{"compound": "TaW2B4", "space_group": "Immm", "method": "r²SCAN+rVV10", "elongation of the crystal's equilibrium form": 1.07, "flatness of the Wulff polyhedron": 1.06, "mean specific surface energy of the Wulff polyhedron [J/m2]": 2.59, "ΔE_f (5 nm particle) [eV/atom]": -0.313, "Wulff shape sphericity Ψ": 0.90}
{"compound": "Sc5Sb2", "space_group": "Cmcm", "method": "r²SCAN+rVV10", "elongation of the crystal's equilibrium form": 1.01, "flatness of the Wulff polyhedron": 1.12, "mean specific surface energy of the Wulff polyhedron [J/m2]": 1.177, "ΔE_f (5 nm particle) [eV/atom]": -0.539, "Wulff shape sphericity Ψ": 0.91}